cubic MgTaRuCo (F-43m, #216), Ni atom occupying a Co lattice site (NiCo), 1/8 substitution by DFT (PBEsol) → substitution energy 0.1 eV
monoclinic GeCu2O4 (C2/c, #15), Ag atom occupying a Cu lattice site (AgCu), 1/8 substitution by HSE06 hybrid DFT (remark: doubtful: it includes the strain energy of another functional's geometry) → substitution energy 2.2 eV
orthorhombic CuTa2O6 (Immm, #71), W atom occupying a Ta lattice site (WTa), 1/8 substitution by HSE06 hybrid DFT (remark: doubtful: it includes the strain energy of another functional's geometry) → substitution energy 3.3 eV
rhombohedral Gd7RuI12 (R-3, #148), La atom occupying a Gd lattice site (LaGd) (6-fold site), 1/14 substitution by SevenNet-0 (machine-learned potential) → substitution energy -0.4 eV